Calculated properties

| crystal | space group | method | result |
|---|---|---|---|
| Pd5Pt2Cu | Immm | r2SCAN | mean Bader charge (Pd) 0.02 e; mean Bader charge (Pt) -0.22 e; mean Bader charge (Cu) 0.36 e |
| ZrTaSb | I4/mmm | r2SCAN | mean Bader charge (Zr) 1.29 e; mean Bader charge (Ta) 0.25 e; mean Bader charge (Sb) -1.54 e |
| BaGdAuTe3 | Cmcm | r2SCAN+rVV10 | mean Bader charge (Ba) 1.41 e; mean Bader charge (Gd) 1.76 e; mean Bader charge (Au) -0.43 e; mean Bader charge (Te) -0.91 e |
| Ti2MnCo3 | P-3m1 | r2SCAN | mean Bader charge (Ti) 1.36 e; mean Bader charge (Mn) 0.30 e; mean Bader charge (Co) -1.01 e |
| Y2O3 | Pbca | r2SCAN | mean Bader charge (Y) 2.21 e; mean Bader charge (O) -1.47 e |
| Sc4FeGa12 | Im-3m | r2SCAN | mean Bader charge (Sc) 1.46 e; mean Bader charge (Fe) -0.23 e; mean Bader charge (Ga) -0.47 e |
| Pd6AuAl2 | C2/m | r2SCAN | mean Bader charge (Pd) -0.50 e; mean Bader charge (Au) -0.53 e; mean Bader charge (Al) 1.77 e |
| CdPdF6 | R-3 | r2SCAN | mean Bader charge (Cd) 1.58 e; mean Bader charge (Pd) 1.92 e; mean Bader charge (F) -0.58 e |
| TiAuSi | Pnma | r2SCAN | mean Bader charge (Ti) 1.39 e; mean Bader charge (Au) -1.35 e; mean Bader charge (Si) -0.04 e |
| Ag3Zn4In | Pmma | r2SCAN | mean Bader charge (Ag) -0.27 e; mean Bader charge (Zn) 0.16 e; mean Bader charge (In) 0.16 e |
| BaPt4Zn6 | P-6m2 | r2SCAN | mean Bader charge (Ba) 1.29 e; mean Bader charge (Pt) -1.03 e; mean Bader charge (Zn) 0.48 e |
| Ti2IrPdGa2 | P-6m2 | r2SCAN | mean Bader charge (Ti) 1.32 e; mean Bader charge (Ir) -1.70 e; mean Bader charge (Pd) -1.10 e; mean Bader charge (Ga) 0.09 e |
| La5Pt2Al3 | Cmcm | r2SCAN | mean Bader charge (La) 1.06 e; mean Bader charge (Pt) -2.55 e; mean Bader charge (Al) -0.07 e |
| MgPt3In5 | C2/c | r2SCAN | mean Bader charge (Mg) 1.59 e; mean Bader charge (Pt) -1.56 e; mean Bader charge (In) 0.62 e |
| Sc2Ir5GaSi2 | P4/mbm | r2SCAN | mean Bader charge (Sc) 1.72 e; mean Bader charge (Ir) -1.36 e; mean Bader charge (Ga) 0.64 e; mean Bader charge (Si) 1.36 e |
| Ni9PdAl2 | P4/mmm | r2SCAN | mean Bader charge (Ni) -0.41 e; mean Bader charge (Pd) -0.37 e; mean Bader charge (Al) 2.04 e |
| Sr2Ag6Zn | P-3m1 | r2SCAN | mean Bader charge (Sr) 1.38 e; mean Bader charge (Ag) -0.44 e; mean Bader charge (Zn) -0.11 e |
| AuAsSe | P1 | r2SCAN | mean Bader charge (Au) -0.10 e; mean Bader charge (As) 0.34 e; mean Bader charge (Se) -0.24 e |
| LiAcPt2In | I-4m2 | r2SCAN | mean Bader charge (Li) 0.86 e; mean Bader charge (Ac) 1.78 e; mean Bader charge (Pt) -1.47 e; mean Bader charge (In) 0.31 e |
| Mn2Fe3Nb(PO4)6 | R3 | r2SCAN+U | mean Bader charge (Mn) 1.64 e; mean Bader charge (Fe) 2.07 e; mean Bader charge (Nb) 2.99 e; mean Bader charge (P) 3.90 e; mean Bader charge (O) -1.50 e |
| Na2TlUCl6 | R3 | r2SCAN+U | mean Bader charge (Na) 0.89 e; mean Bader charge (Tl) 0.77 e; mean Bader charge (U) 2.14 e; mean Bader charge (Cl) -0.78 e |
| AgBiOTe | P4/nmm | r2SCAN | mean Bader charge (Ag) 0.17 e; mean Bader charge (Bi) 1.67 e; mean Bader charge (O) -1.23 e; mean Bader charge (Te) -0.61 e |
| La2CuInSe4 | Cmcm | r2SCAN+rVV10 | mean Bader charge (La) 1.81 e; mean Bader charge (Cu) 0.33 e; mean Bader charge (In) 0.68 e; mean Bader charge (Se) -1.16 e |
| Sr2Au5Ge | I4mm | r2SCAN | mean Bader charge (Sr) 1.49 e; mean Bader charge (Au) -0.69 e; mean Bader charge (Ge) 0.45 e |
| Cs3Pu3SbSe8 | R-3m | r2SCAN+rVV10 | mean Bader charge (Cs) 0.79 e; mean Bader charge (Pu) 1.79 e; mean Bader charge (Sb) 1.07 e; mean Bader charge (Se) -1.10 e |
| MgGa5 | Cmmm | r2SCAN | mean Bader charge (Mg) 1.56 e; mean Bader charge (Ga) -0.31 e |
| VZn2 | I4/mmm | r2SCAN | mean Bader charge (V) 0.62 e; mean Bader charge (Zn) -0.31 e |
| Sr3LaTe4 | Cmmm | r2SCAN+rVV10 | mean Bader charge (Sr) 1.44 e; mean Bader charge (La) 1.62 e; mean Bader charge (Te) -1.49 e |
| cubic ZnTe | - | r2SCAN+rVV10 | mean Bader charge (Zn) 0.59 e; mean Bader charge (Te) -0.59 e |
| SrCaAg2 | Pmma | r2SCAN | mean Bader charge (Sr) 1.30 e; mean Bader charge (Ca) 1.34 e; mean Bader charge (Ag) -1.32 e |
| FeRhPd6 | P4/mmm | r2SCAN | mean Bader charge (Fe) 0.85 e; mean Bader charge (Rh) 0.10 e; mean Bader charge (Pd) -0.16 e |
| CrSn2F6 | P-1 | r2SCAN+U+rVV10 | mean Bader charge (Cr) 1.55 e; mean Bader charge (Sn) 1.63 e; mean Bader charge (F) -0.80 e |